Computed values

Cd4Se3Te (space group R3m, no. 160), Br atom occupying a Se lattice site (site 3 of 3), 1-in-12 replacement / r²SCAN+D3(BJ) / calculated largest energy gap near the Fermi level 0.386 eV / calculated HOMO-LUMO gap 0.000 eV
Ga3PtY3 (space group P-1, no. 2) / optB88-vdW / near-Fermi-level density of states (DOS, window half-width ≈ 0.4 eV) 0.722 states/eV per atom
MgRh5Zn4(110) surface (space group P4/mmm, no. 123), t_film = 6.4 Å / r2SCAN / work function φ 4.71 eV
alpha-Sn (space group Fd-3m, no. 227), Lu on a lattice site, x_Lu = 6.25% / r2SCAN / near-Fermi-level density of states (DOS, window half-width ≈ 0.4 eV) 0.338 states/eV per atom
Ti4Co4Cu4Ga2AlIn (space group I-42m) / PBEsol / near-Fermi-level density of states (DOS, window half-width ≈ 0.4 eV) 0.776 states/eV per atom / alloy formation enthalpy from the P-4m2 parent compounds Ti2Co2Cu2GaAl and Ti2Co2Cu2GaIn -2.742 meV atom⁻¹
CdLiRbS2(010) surface (space group C2/m, no. 12), t_film = 4.2 Å / HISS (remark: doubtful: it includes the strain energy of another functional's geometry) / surface energy σ 0.38 J/m2
Cd6OS5 (space group R3, no. 146) / r2SCAN / hole conductivity effective mass (directional harmonic mean) 0.380 mₑ / alloy formation enthalpy from the P63mc parent compounds CdO and CdS 24.47 meV atom⁻¹
Nb3O8Ta (space group Immm, no. 71) / MACE-MPA-0 (machine-learned potential) / lowest ω_opt(Γ) (< 0 if imaginary) 74.38 cm⁻¹